Computed values

compound; symmetry; case; functional; result
MoIr3(0001) slab; P6_3/mmc, no. 194; -; the study of adsorption in BEEF-vdW (on RPBE's structures); "standard deviation of the hydrogen adsorption energy over the BEEF-vdW ensemble 0.08 eV; BEEF-vdW ensemble standard deviation of the OH adsorption energy 0.19 eV; σ_BEEF-vdW(ΔE_ads(H) − ΔE_ads(OH)) 0.22 eV"
Nb3AlC2; P63/mmc; (10-10) surface; the study of adsorption in BEEF-vdW (on RPBE's structures); "standard deviation of the hydrogen adsorption energy over the BEEF-vdW ensemble 0.09 eV; BEEF-vdW ensemble standard deviation of the OH adsorption energy 0.20 eV; σ_BEEF-vdW(ΔE_ads(H) − ΔE_ads(OH)) 0.13 eV"
Zr2Ti2N3(31-1) slab; C2/m, no. 12; -; the study of adsorption in BEEF-vdW (on RPBE's structures); standard deviation of the hydrogen adsorption energy over the BEEF-vdW ensemble 0.15 eV
CrB-type NbB; Cmcm; (010) surface; the study of adsorption in BEEF-vdW (on RPBE's structures); "standard deviation of the hydrogen adsorption energy over the BEEF-vdW ensemble 0.09 eV; BEEF-vdW ensemble standard deviation of the OH adsorption energy 0.22 eV; σ_BEEF-vdW(ΔE_ads(H) − ΔE_ads(OH)) 0.16 eV"
Ti2Be2Ga(010) slab; Cmmm, no. 65; -; the study of adsorption in BEEF-vdW (on RPBE's structures); "standard deviation of the hydrogen adsorption energy over the BEEF-vdW ensemble 0.10 eV; BEEF-vdW ensemble standard deviation of the CO adsorption energy 0.29 eV; σ_BEEF-vdW(ΔE_ads(H) − ΔE_ads(CO)) 0.27 eV"
Nb3Co2Si(110) slab; Fd-3m, no. 227; -; the study of adsorption in BEEF-vdW (on RPBE's structures); standard deviation of the hydrogen adsorption energy over the BEEF-vdW ensemble 0.06 eV
IrB2; Pmmn; (110) surface; the study of adsorption in BEEF-vdW (on RPBE's structures); "standard deviation of the hydrogen adsorption energy over the BEEF-vdW ensemble 0.05 eV; BEEF-vdW ensemble standard deviation of the CO adsorption energy 0.22 eV; σ_BEEF-vdW(ΔE_ads(H) − ΔE_ads(CO)) 0.18 eV"
W3B2(201) slab; P4/mbm, no. 127; -; the study of adsorption in BEEF-vdW (on RPBE's structures); standard deviation of the hydrogen adsorption energy over the BEEF-vdW ensemble 0.07 eV